First-principles data

formula; system; theory; remark; quadrupole coupling C_Q of ¹⁷O [MHz]; field-gradient asymmetry η
amorphous InGaZnO4 of low density (5.24 g/cm³); "O atom (bonded to 2 In and 1 Ga; 3.08 Å from the defect) at an O vacancy holding two H (charge 0; as two H on metals; the missing O was bonded to 2 In and 1 Ga; nearest metals Ga at 1.8 Å, In at 2.3 Å, In at 2.4 Å, Ga at 3.2 Å and Ga at 3.4 Å)"; DFT (r2SCAN); "such values missed their lab check; a learned potential made the glass"; 5.00; 0.71